A (1 0 1)-oriented surface of MoN [Pnma, orthorhombic] (N-terminated, with 2 Mo beneath) was studied in r²SCAN, where its γ_surf equals 2.32 J m⁻².

Within r²SCAN, the (010) surface of monoclinic Ga2S3 [Cc] (ending in Ga over GaS3) is found to have a γ_surf of 0.44 J m⁻².

Within r²SCAN, the (101) surface of Fe3Co4Ga [P4/mmm] (ending in half a plane of Fe over 2 Co) is found to have a γ_surf of 2.95 J m⁻².

A (1 1 1)-oriented surface of C15 Ir2Sc [Fd-3m, cubic] (terminated by half a layer of Ir, with Sc beneath) was studied in r²SCAN, where its γ_surf equals 2.30 J m⁻².

A (1 0 0)-oriented surface of OsSbS [P21/c, monoclinic] (S-terminated, with Os beneath) was studied in r²SCAN, where its γ_surf equals 1.44 J m⁻².

Within r2SCAN+rVV10, a (1 0 0)-oriented surface of AgYBaSe3 [P21/m, monoclinic] (Ag-terminated, with Se beneath) is found to have a γ_surf of 0.67 J m⁻².

A (1 0 0)-oriented surface of CdAg2GeTe2Se2 [C2, monoclinic] (terminated by half a layer of Ag, with Te beneath) was studied in r2SCAN+rVV10, where its γ_surf equals 0.33 J m⁻².

Within r²SCAN, a (0 0 1)-oriented surface of PdP2 [C2/c, monoclinic] (terminated by half a layer of Pd, with P beneath) is found to have a γ_surf of 1.48 J m⁻².

Within r²SCAN, a (0 2 1)-oriented surface of Ti [Cmcm, orthorhombic] (Ti-terminated, with Ti and Ti beneath) is found to have a γ_surf of 2.23 J m⁻². Experiment gives Ti (phase not stated) a mean surface energy of 1.7 J/m² (high temperature, printed temperature unit doubtful).

The (0001) surface of BaNb2V2O11 [R-3m] (ending in half a plane of Ba over O) was studied in r²SCAN, where its γ_surf equals 0.54 J m⁻².

The (201) surface of Zn2Te3O8 [C2/c] (ending in Te over O, O, 2 O and Zn) was studied in r²SCAN, where its γ_surf equals 0.40 J m⁻².

Within r²SCAN, the (100) surface of MgCu2-type SrAl2 [Fd-3m] (ending in half a plane of Sr over 2 Al) is found to have a γ_surf of 0.92 J m⁻².